DFT results

When V2MoRu(110) in Fm-3m (4.2 Å slab) is calculated with GGA-PBEsol, the surface energy γ is 3.0 J m⁻². We ran GGA-PBE on Mg5Zn3 in Amm2 and found that its DOS near EF (about ±0.4 eV) is 0.319 states/eV per atom and its ω_max(Γ) of the simulation cell is 305.4 cm^-1. We ran DFT-LDA on the (100) surface of C54 TiGe2 in Fddd (6.2 Å film) and found that its workfunction is 4.3 eV. We ran PET-OMAD-S (machine-learned potential) on ZnInGaTe4 in I-4 and found that its bulk modulus is 36 GPa.